DFT results

Q: What does BEEF-vdW on rev-vdW-DF2 geometries give for an ordered monolayer of the phosphonic acid C12H11O3P (R-PO(OH)2 → RPO3H* + ½ H2, R = biphenyl-4-yl) on bare Ni(111) (3.85 molecules per nm², 2 per cell) (remark: not checked against measurements; uncertain by about 0.2 μB)?
A: The spin moment change Δm$_{s}$ of the FM slab on coating is 0.2 μB per molecule.